Calculated properties

Within r²SCAN, the (010) surface of BiNb2SbO8 (P21) is found to have a surface energy of 0.6 J/m².

Within r²SCAN+rVV10, TiSi₆B₄H₁₆F₂₄ (C2) is found to have a total magnetic moment per atom of 0.0 μB/atom.

Within r²SCAN, PtNi₃Mg₂ (P6₃/mmc) (remark: the magnetic order is undecided) is found to have a maximum local moment m_max of 0.46 μ_B, a saturation magnetisation μ_0M_s of 0.00 T, an absolute DOS spin polarization at E_F of 0.00 % and an energy change from FM to the most stable non-FM ordering of -4 meV per magnetic atom.

Within r²SCAN, Ti₃Lu₂Rb₂O₁₀ (Pbca) is found to have a calculated density of 6.18 g/cm^3, a signed distance to the hull of all other phases (positive above) of 15 meV atom⁻¹ and an atomization energy per atom of 6.36 eV/atom.

Sr4Ru3O10 (Cmce) was studied in r²SCAN, where its crystal elongation from the Wulff construction equals 1, its Wulff shape flatness equals 1.51, its percentage of total facet area from the dominant form in the equilibrium morphology equals 45 %, its Wulff-shape surface energy Σγ_hkl A_hkl/ΣA_hkl equals 1.00 J/m², its nanoparticle formation energy (size 5 nm) equals -2.068 eV/atom and its sphericity of the Wulff shape equals 0.85.

Hf₂₃PaScSi₇O₆₄ (P1) (no spin) was studied in r²SCAN, where its calculated density equals 9.04 g/cm^3 and its atomization energy per atom equals 7.46 eV/atom.

Within r²SCAN, Pd8AuZn2 (C2/m) is found to have a bulk modulus B of 171 GPa.

Within r²SCAN+rVV10, SnLa₂O₂Cl (P4/nmm) is found to have a Wulff-shape surface energy Σγ_hkl A_hkl/ΣA_hkl of 0.64 J/m², a percentage of total facet area from the dominant form in the equilibrium morphology of 45 %, a Wulff shape flatness of 2.31, a crystal elongation from the Wulff construction of 1, a sphericity of the Wulff shape of 0.82 and a nanoparticle formation energy (size 5 nm) of -2.868 eV/atom.